Relaxed structures from a DFT study of the gas-phase protolysis Ir(CH2CHCHCH2)Cp + HI → Ir(CH2CHCHCH2)I + CpH

They can include metastable forms and fragments. Learned potentials proposed many of the starting structures.

A free molecule (4 C, 6 H, 1 I and 1 Ir atoms, singlet), relaxed in ωB97X-D3(BJ):
12
pbc="F F F"
Ir -0.658 -0.304 0.957
C 1.33 -0.003 0.556
H 1.979 0.221 1.411
H 1.732 -0.788 -0.095
C 0.59 1.109 0.002
H 0.692 2.131 0.377
C -0.498 0.779 -0.85
H -1.222 1.551 -1.124
C -0.74 -0.63 -1.065
H -1.716 -0.899 -1.484
H 0.069 -1.292 -1.399
I -1.557 -1.876 2.712

The products' complex (9 C, 12 H, 1 I and 1 Ir atoms, singlet), relaxed in ωB97X-D3(BJ):
23
pbc="F F F"
Ir 0.089 -0.172 -0.248
C 1.96 -1.279 -0.345
H 2.172 -2.025 0.426
H 2.057 -1.648 -1.369
C 2.229 0.083 -0.038
H 2.642 0.386 0.929
C 1.714 1.092 -0.919
H 1.748 2.139 -0.602
C 0.961 0.676 -2.052
H 1.297 -0.162 -2.666
H 0.402 1.442 -2.598
C -2.429 -0.528 0.814
H -3.213 -0.279 1.556
C -1.09 -0.895 1.447
H -0.899 -1.839 1.96
C -0.406 0.317 1.776
H 0.376 0.455 2.524
C -0.924 1.333 0.887
H -0.603 2.374 0.844
C -1.898 0.689 0.062
H -2.458 1.217 -0.712
I -0.922 -2.065 -1.818
H -2.805 -1.308 0.142
